Computed values

Crystal & Symmetry & Theory & Heat of formation [eV per atom] \\
\hline
SnBiF5 & C2/c & DFT-PBEsol & -2.29 \\
TiCoAl2 & P4/mmm & mBEEF & -0.42 \\